Compound	Space group	Case	Functional	Remark	Result
InGa4AsSb4	R3m	neutral As on the Sb site (site 4 of 4), 30-atom host supercell, chemical potentials taken from the elemental phases	r2SCAN+SOC	doubtful: it includes the strain energy of another functional's geometry	defect formation energy -0.21 eV
LaOs2B2	Fddd	-	rev-vdW-DF2	-	density of states within about 0.4 eV of the Fermi level 0.458 states/eV per atom
Cu2SbTe3	Cc	(010) face, d_slab = 7.3 Å	hybrid DFT (HSE06)	doubtful: it includes the strain energy of another functional's geometry	surface energy 0.07 J/m²
W3GeSi5	Fmm2	neutral Ge on the W site (next to 3 Ge and 7 Si), 27-atom host supercell, chemical potentials taken from the elemental phases	r2SCAN+D3(BJ)	-	defect formation energy 5.44 eV
Ga2AlAs3	R3	-	DFT (LDA)	-	calculated widest gap near the Fermi level 0.570 eV; calculated gap between filled and empty levels 0.570 eV
BaMgAuZn	R3m	(11-20) face, d_slab = 9.4 Å	rev-vdW-DF2	doubtful: it includes the strain energy of another functional's geometry	surface energy 0.70 J/m²
B2 NiMn	Pm-3m	Zn substituting for Ni, 1 in 16	PBEsol+DMFT	-	largest lasting moment of a d shell in the paramagnet 3.531 μB; largest instantaneous moment of a d shell 3.683 μB
YbAgSe2	P212121	Pb-on-Ag substitution, substitution level 1/8	DFT (PBEsol)	doubtful: two programs disagree under PBEsol	density of states within about 0.4 eV of the Fermi level 3.079 states/eV per atom
NbCo	P21/m	-	r2SCAN+rVV10	-	density of states within about 0.4 eV of the Fermi level 0.703 states/eV per atom
MnIrCoAl	F-43m	(110) surface, 8.3 Å film	DFT (r2SCAN)	-	work function 4.85 eV
Sc4Pb5Ge3	Cm	-	DFT (PBEsol)	-	bulk modulus 68 GPa
Pd2InO4	I41/a	neutral H interstitial defect, 28-atom host supercell, chemical potentials taken from the elemental phases	r2SCAN+SOC	doubtful: it includes the strain energy of another functional's geometry	defect formation energy -0.76 eV
Ti3Nb2Al2	R-3m	-	DFT (PBEsol)	-	elastic constant C33 239.5 GPa; elastic constant C44 60.59 GPa; Poisson's ratio (Hill average) 0.366; longitudinal speed of sound in a polycrystal 5.852 km/s; transverse speed of sound in a polycrystal 2.691 km/s; elastic Debye temperature 354.2 K
HfCoZn	P21/m	-	PET-OMat-S (machine-learned potential)	-	volume 15.1 Å³ per atom
Sc2O2ClBr	Pmm2	two-dimensional (2D) nanosheet, 3-layer-thick film	r2SCAN+D3(BJ)-ATM	-	mean electron mass 1.17 electron masses
Ti4Co7Ge6	Im-3m	-	DFT (PBEsol)	-	lattice constant a 7.560 Å